Simulation summary

With SCAN, we obtain for CuRh$_{2}$ (space group I4/mmm) an atomic volume of 12.9 Å3/atom.
Calculations on Zr2InGa (space group P4/mmm) with DFT (r2SCAN) yield an electronic DOS in a window of about ±0.2 eV centered on the Fermi energy of 0.613 states/eV per atom and an average Fermi velocity of 4.497 10⁵ m/s.